First-principles data

We ran r2SCAN on LiAg5F6 in C2/m and found that its volume is 13.3 Å³/atom.
When ZrTaPd14 in P4/mmm is calculated with r2SCAN, the quadrupole coupling size (Ta) is 523 MHz and the highest NQR line (Ta) is 112 MHz.
We ran r2SCAN on Ba3Mg3Ag2 in Pnma and found that its mean Bader charge (Ba) is 1.00 e, its mean Bader charge (Mg) is 0.40 e and its mean Bader charge (Ag) is -2.10 e.
We ran r2SCAN on Sr2Ag4In3Ga in P-4m2 and found that its volume is 24.6 Å³/atom.
We ran HSE06 on Ba2SrIn2O6 in I4/mmm and found that its calculated least direct gap is 3.00 eV and its calculated band gap with spin-orbit coupling is 2.20 eV.
When In2GaCrCl6 in R-3 is calculated with r2SCAN+U+rVV10, the formation energy is -1.08 eV/atom.
When La2MnPd3Ge4 in P-4m2 is calculated with r2SCAN, the bulk modulus is 106 GPa.
When CsNi(CN)2Br in I4/mmm is calculated with HSE06, the calculated least direct gap is 3.86 eV.
We ran r2SCAN+rVV10 on antiperovskite La3InN and found that its mean Bader basin volume (La) is 25.1 Å³, its mean Bader basin volume (In) is 43.8 Å³ and its mean Bader basin volume (N) is 15.0 Å³.
When Ba3Te2O9 in R-3c is calculated with HSE06, the calculated band gap is 4.51 eV.
When Mg14NiSn in Amm2 is calculated with r2SCAN, the reflectance (450 nm) is 85 %, the reflectance (550 nm) is 84 %, the reflectance (633 nm) is 83 % and the reflectance (650 nm) is 83 %.
We ran r2SCAN+rVV10 on C16H11Cl3O5 in P-1 and found that its distance to the next valence band is 0.07 eV.
We ran r2SCAN on La3IrZn in Fmmm and found that its permittivity at 633 nm (ε1) is -7.2 and its permittivity at 633 nm (ε2) is 22.
When Lu3Pd5 in Cmcm is calculated with r2SCAN, the electrons per atom (filled shells, Lu 5d) is 1.9, the band centre from the Fermi level (filled shells, Lu 5d) is -3.02 eV, the electrons per atom (filled shells, Lu 4f) is 14, the band centre from the Fermi level (filled shells, Lu 4f) is -5.07 eV, the electrons per atom (filled shells, Pd 4d) is 9.3 and the band centre from the Fermi level (filled shells, Pd 4d) is -3.43 eV.
When MnFeCo6 in Amm2 is calculated with r2SCAN, the states at the Fermi level is 0.70 per eV per atom.
When Gd3AgGeS7 in P63 is calculated with r2SCAN, the volume is 21.3 Å³/atom.
When Y2Ni4InSn3 in P-4m2 is calculated with r2SCAN, the states at Fermi level with spin-orbit coupling is 0.60 per eV per atom.
When C10H22Cl6Ga2Se2 in P-1 is calculated with r2SCAN+rVV10, the elastic constant (C45) is -0.2 GPa, the elastic constant (C46) is 0.5 GPa and the elastic constant (C56) is 1.5 GPa.
We ran r2SCAN+rVV10 on SrSn2P2 in R-3m and found that its interband onset is 0.40 eV, its sunlight absorbed by an opaque piece is 55 %, its daylight through a 10 nm film is 28 %, its width of hyperbolic range is 0.00 eV and its mean interband ε2 from 800 to 2500 nm is 7.1.
When L12 Pd3Au in Pm-3m is calculated with r2SCAN, the field gradient Vzz (Pd) is 2.78 ×10²¹ V/m², the field gradient's asymmetry (Pd) is 0.00, the quadrupole coupling size (Pd) is 44.4 MHz, the highest NQR line (Pd) is 13.3 MHz and the field gradient Vzz (Au) is 0.00 ×10²¹ V/m².
When TlDyP2Se6 in P21 is calculated with r2SCAN+rVV10, the bulk over shear modulus is 1.88, the longitudinal sound speed is 2.95 km/s, the transverse sound speed is 1.65 km/s, the mean sound speed is 1.83 km/s, the Debye temperature is 185 K and the minimum lattice thermal conductivity is 0.40 W/(m K).
We ran r2SCAN on Ba3Pd2Pt7 in R-3m and found that its interband ε2 (0.5 eV) is 58, its interband ε2 (0.75 eV) is 37, its interband ε2 (1 eV) is 27, its interband ε2 (1.25 eV) is 34, its interband ε2 (1.5 eV) is 23 and its interband ε2 (2 eV) is 26.
We ran r2SCAN on Sr3CuAu3 in C2/m and found that its nearest neighbours (Cu–Au) is 2.56 Å, its nearest neighbours (Au–Au) is 2.82 Å, its nearest neighbours (Sr–Au) is 3.17 Å and its nearest neighbours (Sr–Cu) is 3.22 Å.
When Lu4Zn5Ge6 in Cmc21 is calculated with r2SCAN, the interband ε2 (3 eV) is 22 and the interband ε2 (5 eV) is 9.0.
When RhPt2B in Pmmn is calculated with r2SCAN, the nearest neighbours (Rh–B) is 2.09 Å and the nearest neighbours (Pt–B) is 2.17 Å.
We ran r2SCAN+U+rVV10 on K2MnInCl6 in P-1 and found that its mean electron effective mass is 1.20 m_e.
We ran r2SCAN on Ca3SnS4 in P4/mmm and found that its volume is 23.6 Å³/atom.
We ran r2SCAN on RbNaMoO4 in P21/m and found that its field gradient Vzz (Rb) is -5.29 ×10²¹ V/m², its field gradient's asymmetry (Rb) is 0.34, its quadrupole coupling size (Rb) is 17.1 MHz, its highest NQR line (Rb) is 8.71 MHz, its field gradient Vzz (Na) is 0.48 ×10²¹ V/m² and its field gradient's asymmetry (Na) is 0.49.
We ran r2SCAN on ZrNiP in P-6m2 and found that its field gradient Vzz (Zr) is 1.41 ×10²¹ V/m², its field gradient's asymmetry (Zr) is 0.00, its quadrupole coupling size (Zr) is 6.00 MHz, its highest NQR line (Zr) is 1.80 MHz, its field gradient Vzz (Ni) is -0.62 ×10²¹ V/m² and its field gradient's asymmetry (Ni) is 0.00.
When YScRuAg in P4mm is calculated with r2SCAN, the nearest neighbours (Sc–Ru) is 2.77 Å, the nearest neighbours (Y–Ru) is 2.94 Å and the nearest neighbours (Sc–Ag) is 2.97 Å.
We ran r2SCAN on Sc4Au2ZnGa in R-3m and found that its mean Bader charge (Sc) is 1.57 e, its mean Bader charge (Au) is -2.01 e, its mean Bader charge (Zn) is -0.91 e and its mean Bader charge (Ga) is -1.34 e.
We ran r2SCAN on CaGa2Ge2 in P-3m1 and found that its bulk modulus is 58 GPa.